Simulation summary

HfNi₂Al₅ (space group I4/mmm) by r2SCAN -> optical reflectivity R at 450 nm 47 %, optical reflectivity R at 550 nm 51 %, optical reflectivity R at 633 nm 52 %, optical reflectivity R at 650 nm 53 %
CuZnS₂ (space group P4̄m2) by r2SCAN -> optical reflectivity R at 450 nm 6 %, optical reflectivity R at 550 nm 8 %, optical reflectivity R at 633 nm 21 %, optical reflectivity R at 650 nm 30 %
Cu3GeSe2S2 (space group Fmm2) by r2SCAN -> optical reflectivity R at 450 nm 22 %, optical reflectivity R at 550 nm 24 %, optical reflectivity R at 633 nm 24 %, optical reflectivity R at 650 nm 24 %
Y2AuGa8 (space group P4/mmm) by r2SCAN -> optical reflectivity R at 450 nm 67 %, optical reflectivity R at 550 nm 68 %, optical reflectivity R at 633 nm 66 %, optical reflectivity R at 650 nm 66 %
CaGaSn (space group P3m1) by r2SCAN -> optical reflectivity R at 450 nm 46 %, optical reflectivity R at 550 nm 45 %, optical reflectivity R at 633 nm 51 %, optical reflectivity R at 650 nm 52 %
La₂Pt₂Ge (space group Immm) by r2SCAN -> optical reflectivity R at 450 nm 46 %, optical reflectivity R at 550 nm 52 %, optical reflectivity R at 633 nm 52 %, optical reflectivity R at 650 nm 52 %
SrAgGe₂ (space group Pnma) by r2SCAN -> optical reflectivity R at 450 nm 45 %, optical reflectivity R at 550 nm 41 %, optical reflectivity R at 633 nm 41 %, optical reflectivity R at 650 nm 42 %
LaScAgIn (space group F4̄3m) by r2SCAN -> optical reflectivity R at 450 nm 50 %, optical reflectivity R at 550 nm 41 %, optical reflectivity R at 633 nm 43 %, optical reflectivity R at 650 nm 46 %
Sr2IrSi3 (space group Fmmm) by r2SCAN -> optical reflectivity R at 450 nm 38 %, optical reflectivity R at 550 nm 41 %, optical reflectivity R at 633 nm 51 %, optical reflectivity R at 650 nm 52 %
Sc₅Rh₄Cu (space group P4/mmm) by r2SCAN -> optical reflectivity R at 450 nm 31 %, optical reflectivity R at 550 nm 44 %, optical reflectivity R at 633 nm 59 %, optical reflectivity R at 650 nm 63 %
Zr4NbRu5 (space group P4/mmm) by r2SCAN -> optical reflectivity R at 450 nm 52 %, optical reflectivity R at 550 nm 53 %, optical reflectivity R at 633 nm 53 %, optical reflectivity R at 650 nm 53 %
CaBe₁₃ (space group Fm3̄c) by r2SCAN -> optical reflectivity R at 450 nm 49 %, optical reflectivity R at 550 nm 59 %, optical reflectivity R at 633 nm 56 %, optical reflectivity R at 650 nm 57 %
ScMn2Ni9 (space group P4/mmm) by r2SCAN -> optical reflectivity R at 450 nm 57 %, optical reflectivity R at 550 nm 62 %, optical reflectivity R at 633 nm 57 %, optical reflectivity R at 650 nm 55 %
Pd8InSn2 (space group C2/m) by r2SCAN -> optical reflectivity R at 450 nm 51 %, optical reflectivity R at 550 nm 54 %, optical reflectivity R at 633 nm 57 %, optical reflectivity R at 650 nm 58 %
Sc₂CoAl₄Ge₂ (space group I4/mmm) by r2SCAN -> optical reflectivity R at 450 nm 45 %, optical reflectivity R at 550 nm 45 %, optical reflectivity R at 633 nm 45 %, optical reflectivity R at 650 nm 45 %
SrMgIn₆ (space group Amm2) by r2SCAN -> optical reflectivity R at 450 nm 75 %, optical reflectivity R at 550 nm 74 %, optical reflectivity R at 633 nm 77 %, optical reflectivity R at 650 nm 77 %
Zr₂Pd₃Zn₂ (space group C2/m) by r2SCAN -> optical reflectivity R at 450 nm 48 %, optical reflectivity R at 550 nm 49 %, optical reflectivity R at 633 nm 51 %, optical reflectivity R at 650 nm 52 %
Ba₂CoRhO₆ (space group I4/mmm) by r2SCAN+U -> optical reflectivity R at 450 nm 16 %, optical reflectivity R at 550 nm 28 %, optical reflectivity R at 633 nm 36 %, optical reflectivity R at 650 nm 37 %
Zr₆RhPt (space group I4/mmm) by r2SCAN -> optical reflectivity R at 450 nm 55 %, optical reflectivity R at 550 nm 63 %, optical reflectivity R at 633 nm 67 %, optical reflectivity R at 650 nm 67 %
ScNiIr (space group Imma) by r2SCAN -> optical reflectivity R at 450 nm 62 %, optical reflectivity R at 550 nm 64 %, optical reflectivity R at 633 nm 65 %, optical reflectivity R at 650 nm 64 %
ScCuBi₂ (space group P4/nmm) by r2SCAN -> optical reflectivity R at 450 nm 61 %, optical reflectivity R at 550 nm 61 %, optical reflectivity R at 633 nm 62 %, optical reflectivity R at 650 nm 62 %
EuPdCd (space group Pnma) by r2SCAN -> optical reflectivity R at 450 nm 49 %, optical reflectivity R at 550 nm 53 %, optical reflectivity R at 633 nm 57 %, optical reflectivity R at 650 nm 57 %
WCrAl (space group P3m1) by r2SCAN -> optical reflectivity R at 450 nm 57 %, optical reflectivity R at 550 nm 58 %, optical reflectivity R at 633 nm 56 %, optical reflectivity R at 650 nm 57 %
LaAu₉Bi₂ (space group R3̄m) by r2SCAN -> optical reflectivity R at 450 nm 55 %, optical reflectivity R at 550 nm 53 %, optical reflectivity R at 633 nm 54 %, optical reflectivity R at 650 nm 54 %
Y₅Cu₄Al (space group P4/mmm) by r2SCAN -> optical reflectivity R at 450 nm 41 %, optical reflectivity R at 550 nm 46 %, optical reflectivity R at 633 nm 48 %, optical reflectivity R at 650 nm 48 %
MgRu₂Si (space group Fm3̄m) by r2SCAN -> optical reflectivity R at 450 nm 39 %, optical reflectivity R at 550 nm 25 %, optical reflectivity R at 633 nm 46 %, optical reflectivity R at 650 nm 56 %
Ca₂MgAu₄Al₃ (space group P4̄m2) by r2SCAN -> optical reflectivity R at 450 nm 72 %, optical reflectivity R at 550 nm 73 %, optical reflectivity R at 633 nm 74 %, optical reflectivity R at 650 nm 74 %
ThNiAl (space group P6̄2m) by r2SCAN -> optical reflectivity R at 450 nm 57 %, optical reflectivity R at 550 nm 55 %, optical reflectivity R at 633 nm 62 %, optical reflectivity R at 650 nm 62 %
BaMg₃Zn (space group P6₃/mmc) by r2SCAN -> optical reflectivity R at 450 nm 62 %, optical reflectivity R at 550 nm 60 %, optical reflectivity R at 633 nm 60 %, optical reflectivity R at 650 nm 60 %
Sc₂ZrNbO (space group P4/mmm) by r2SCAN -> optical reflectivity R at 450 nm 52 %, optical reflectivity R at 550 nm 58 %, optical reflectivity R at 633 nm 59 %, optical reflectivity R at 650 nm 59 %
La₃Ni₄Si₄ (space group Immm) by r2SCAN -> optical reflectivity R at 450 nm 42 %, optical reflectivity R at 550 nm 43 %, optical reflectivity R at 633 nm 45 %, optical reflectivity R at 650 nm 46 %
BaBi₅ (space group Immm) by r2SCAN+rVV10 -> optical reflectivity R at 450 nm 65 %, optical reflectivity R at 550 nm 69 %, optical reflectivity R at 633 nm 68 %, optical reflectivity R at 650 nm 68 %